| Formula | System | Functional | Remark | Quadrupole coupling C_Q of ¹⁷O [MHz] |
|---|---|---|---|---|
| underdense amorphous InGaZnO₄ of density 5.24 g/cm³ | O atom (bonded to 2 Ga and 1 Zn; 2.58 Å from the defect) at an O vacancy (charge +2; the missing O was bonded to 1 Ga and 2 Zn; nearest metals Zn at 1.9 Å, Zn at 2.0 Å, Ga at 2.2 Å, Zn at 3.3 Å and Ga at 3.5 Å) | LAK on r2SCAN geometries | such values missed their lab check; a learned potential made the glass | -4.65 |